Formula  Space group  System  Functional  Remark  E_form [eV per atom]
Al2LaYO6  R-3  2 + 2 superlattice  MACE-MPA-0 (machine-learned potential)  -  -3.44
Al₂VSbO₈  P3m1  1 + 1 superlattice  MS2  doubtful: it includes the strain energy of another functional's geometry  -2.35